Simulation summary

| Compound | Space group | System | experiment | Method | Result |
|---|---|---|---|---|---|
| tetragonal BaPbCl4 | P4/mmm | - | - | DD-RSH-CAM+SOC | calculated energy band gap 5.03 eV |
| R-Nb2O5 | C2/m | +5.4% [010]/[001] shear strain | unstrained Nb2O5 (phase not stated): band gap 3.4 eV (approximate) | HSE06 | calculated energy band gap 3.70 eV |
| cubic GaSb | - | (001) biaxial strain, ε = +1% | - | PET-OMat-S (machine-learned potential) | strain energy 1.369 meV/atom; avg. in-plane stress (+ = tension) 0.741 GPa |
| orthorhombic Rb3InI4 | Cmmm | - | - | TASK | calculated min. direct gap 4.742 eV |